With LDA, we obtain for Ga5Al3As4Sb4 [Cm] (+1% uniaxial strain along [100]) a maximum distance from Sb to its first-shell neighbors of 2.660 angstrom and an average transverse strain of -0.222 %.

With HSE06@PBE, we obtain for Ba2LaTaO6 [R-3, No. 148] a theoretical E_gap of 5.43 eV.

With WC, we obtain for Pb3ZrTi2O9 [Pmm2, No. 25] (+2% (001) biaxial strain, out-of-plane dimension fixed) a theoretical smallest valence-to-conduction band gap at the same k-point of 2.272 eV.

Calculations on NbW2Mo3 [C2/m] with PET-MAD-S 1.6 (machine-learned potential) yield a lowest optical-branch frequency at the BZ center (negative for an imaginary mode) of 116.8 cm⁻¹.

With HSE06, we obtain for ordered ScTa0.5Nb0.5O4 [P2, No. 3] (+6.75% shear, axes [010] and [100]) a theoretical smallest valence-to-conduction band gap at the same k-point of 5.340 eV.

With revTPSS, we obtain for ordered Ga0.8Al0.2P0.6As0.4 [Cm, No. 8] a theoretical smallest valence-to-conduction band gap at the same k-point of 1.669 eV.

Calculations on PbSiC2 [P3m1] (-1% biaxial strain in the (10-10) plane) with GGA-PBE (remark: doubtful) yield a relative permittivity εr (electronic contribution, averaged over directions) of 10.66.

With GGA-PBE, we obtain for HgIn [R-3m, No. 166] (at the lattice parameters of TlIn) a ⟨dNN⟩ of 3.454 angstrom and an average Hg-site bond length (12 nearest neighbors) of 3.456 angstrom.

Calculations on WGeSi [Cm] with GGA-PBE yield an E_f of -0.04 eV/atom.

With LDA, we obtain for BeZnSe2 [P3m1] (remark: doubtful: it includes the strain energy of another functional's geometry) an E_f of -0.70 eV/atom.

Calculations on Al3PAsSb [P3m1, No. 156] (pressure: 4 GPa) with GGA-PBE yield a lattice parameter along the a axis of 4.035 angstrom, a unit-cell edge length c of 9.934 angstrom, a theoretical density of 3.659 g/cm³, a ⟨dNN⟩ of 2.427 angstrom, a min. P–1NN distance of 2.354 angstrom and a maximum distance from P to its first-shell neighbors of 2.425 angstrom.

With PBE+D3(BJ), we obtain for NbMoS3Se [P3m1] (-1% uniaxial strain along [1-100]) an average transverse strain of 0.202 %.

With GGA-PBEsol, we obtain for TaTiCN [R3m, No. 160] an electronic density of states near the Fermi level (within about 0.2 eV) of 0.324 states/eV per atom and a mean Fermi speed of 6.829 10⁵ m/s.

With PET-OMat-S (machine-learned potential), we obtain for Co2GaAl [P4/mmm] (+1% uniaxial strain along [110]) an atomic volume of 11.8 Å³ per atom.

With GW (G0W0 from PBEsol), we obtain for Sc2InN3 [P-3m1, No. 164] a theoretical E_gap of 2.08 eV.

Calculations on HgCd3S3Se [P3m1] with GGA-PBE yield an E_f of -0.51 eV/atom.

Calculations on ordered Cd0.5Hg0.5Se0.5Te0.5 [P3m1, No. 156] (uniaxial [0001] strain of -1.5%) with PET-OMAD-S (machine-learned potential) yield a lowest optical-branch frequency at the BZ center (negative for an imaginary mode) of 18.01 cm⁻¹.

With optB86b-vdW, we obtain for ordered In0.5Al0.5Sb [P-4m2, No. 115] ((001) biaxial strain, ε = +0.5%) a theoretical E_gap of 0.49 eV.

Calculations on ordered Ge0.875Si0.125 [P3m1, No. 156] ((0001) biaxial strain, ε = +3%) with GFN1-xTB (tight binding) yield an atomic volume of 25.1 Å³ per atom.

Calculations on W6Cr7 [R-3m, No. 166] ((0001) biaxial strain, ε = +0.75%) with PET-OMat-S (machine-learned potential) yield an atomic volume of 13.9 Å³ per atom.

Measurements on unstrained MnPS3 (monoclinic, C2/m) find an optical gap of 3.0 eV. Calculations on MnPS3 [C2/m] (+2.4% biaxial strain in the (001) plane) with TASK yield a theoretical smallest valence-to-conduction band gap at the same k-point of 2.519 eV.

Calculations on TaHfSe4 [P-6m2, No. 187] with rev-vdW-DF2 yield an E_f of -1.02 eV/atom.

With GGA-PBE, we obtain for tetragonal ZrOS [P4/nmm] (+2% biaxial strain in the (001) plane) a (001) out-of-plane strain of -1.500 %.

With GGA-PBE, we obtain for Hf2CuAl3 [Cm, No. 8] ((001) biaxial strain, ε = -3%) an electronic density of states near the Fermi level (within about 0.2 eV) of 0.392 states/eV per atom.